First-principles data

- (Sc, H)-codoped ZrO<sub>2</sub> in the antipolar Pbca structure (6.25% cation and 3.12% anion substitution, respectively), fully relaxed, single Zr<sub>30</sub>Sc<sub>2</sub>O<sub>62</sub>H<sub>2</sub> SQS: r2SCAN+rVV10 effective coordination number of H 3.0, mean bond length of H 2.195 Å